DFT results

a-SiO$_{2}$ with an OH site density of 4.1 sites/nm², reaction Ru(acac)2(CO)2 → Ru(acac)2(CO)* + CO (Ru(acac)2(CO)2 = bis(acetylacetonato)dicarbonylruthenium) at a full inhibitor layer of acetic acid (bound by AcOH + OH* → C2H3O2* + H2O; 3.4 per nm²), lateral cell area: 1.45 nm²; HSE06-D3(BJ)//r2SCAN+rVV10 (remark: not checked against measurements; an unconfirmed saddle; one patch of a glass that a learned potential made; the slab has a lower form); transition-state energy (relative to the separated reactants): 1.00 eV; shift of the transition-state energy by the inhibitor (inhibited less uninhibited surface, each at its best site): 0.47 eV
a-Al$_{2}$O$_{3}$ with an OH site density of 7.2 sites/nm², reaction [C6H6N]* + MoOF4 → F* + [C6H6N]MoOF3 at a full inhibitor layer of aniline (bound by aniline + OH* → C6H6N* + H2O; 4.5 per nm²), less one molecule per cell,, lateral cell area: 1.11 nm²; HSE06-D3(BJ)//r2SCAN+rVV10 (remark: not checked against measurements; from a constrained structure, not a true saddle; one patch of a glass that a learned potential made; the slab has a lower form); transition-state energy (relative to the separated reactants): -0.02 eV
clean (110) facet of W, reaction Hf(MeCp)2Me(OMe) → C14H19HfO* + H* (by C-H scission; Hf(MeCp)2Me(OMe) = methoxo(methyl)bis(methylcyclopentadienyl)hafnium) at a full inhibitor layer of trimethoxy(propyl)silane (bound by Si(nPr)(OMe)3 → SiC5H13O2* + CH2O* + ½ H2; 2.0 per nm²), lateral cell area: 1.48 nm²; r2SCAN+rVV10 (remark: not checked against measurements; the reference layer relaxed to a lower form); transition-state energy (relative to the separated reactants): 0.89 eV; activation barrier (from the adsorbed state): 2.00 eV; shift of the transition-state energy by the inhibitor (inhibited less uninhibited surface, each at its best site): 3.83 eV
β-phase Si$_{3}$N$_{4}$(0001) with surface group densities of 6.0 nm⁻² (NH$_{2}$) and 6.0 nm⁻² (NH), reaction N-H* + HfI4 → N-HfI3* + HI (first ligand exchange), 1.50 nm² slab cell; r2SCAN+rVV10 (remark: this method missed its lab check on barriers; a lower path may exist); transition-state energy (relative to the separated reactants): -0.69 eV; reverse barrier (from an intermediate): 0.67 eV
clean (0001) facet of Ru, reaction [CHO2]* + HfCl4 → Cl* + [CHO2]HfCl3* at a full inhibitor layer of HCOOH (bound by HCOOH → CHO2* + ½ H2; 7.6 per nm²), lateral cell area: 1.57 nm²; rev-vdW-DF2//r2SCAN+rVV10 (remark: not checked against measurements; the top may be a constrained point on the way into the layer); transition-state energy (relative to the separated reactants): -0.23 eV
a-HfO$_{2}$ with an OH site density of 6.7 sites/nm², reaction O-H* + Ru(tmm)(CO)3 → O-Ru(CO)3(tmm·H)* (Ru(tmm)(CO)3 = tricarbonyl(trimethylenemethane)ruthenium) at a full inhibitor layer of acetic acid (bound by AcOH + OH* → C2H3O2* + H2O; 6.7 per nm²), less one molecule per cell,, lateral cell area: 1.19 nm²; optB88-vdW//r2SCAN+rVV10 (remark: not checked against measurements; a surface atom is drawn up, over an unknown barrier; an unconfirmed saddle; one patch of a glass that a learned potential made); transition-state energy (relative to the separated reactants): 0.75 eV; activation barrier (from the adsorbed state): 1.44 eV; shift of the transition-state energy by the inhibitor (inhibited less uninhibited surface, each at its best site): 0.49 eV